DFT results

gaseous [CoCl2]2 by ωB97M(2)//PBE0-D3(BJ) (remark: a ground state's spin is unsure) → energy of the septet relative to the singlet 3.4 kJ/mol
gaseous [CoBr2]2 by ωB97M(2)//PBE0-D3(BJ) (remark: a ground state's spin is unsure) → energy of the septet relative to the singlet 4.0 kJ/mol
gaseous [CoI2]2 by ωB97M-V//PBE0-D3(BJ) (remark: spin-contaminated; a ground state's spin is unsure) → energy of the septet relative to the singlet 2.7 kJ/mol